First-principles data

Formula, Symmetry, System, Method, Remark, Computed widest DOS gap near the Fermi level E_F [eV], Computed HOMO-LUMO energy gap ΔE_HL [eV]
In2Ga2SSe3, P3m1, "neutral Se-on-S antisite, 32-atom cell", PBE+D3(BJ), -, 0.529, 0.529
Cd3HgZnSe5, "Cm, no. 8", "point defect V_{Se}⁰ (site 6 of 6), simulation box of 40 atoms", HSE06@PBE, -, 1.696, 1.696
GeSi13, "R3m, no. 160", "point defect Ge_{Si}⁰ (site 7 of 13), simulation box of 42 atoms", HSEsol, "doubtful: the k-points may have missed a band edge, or a crossing of bands", 1.186, 1.186
GeSi2N4, "I-42d, no. 122", -, HSE06@PBE, -, 4.591, 4.591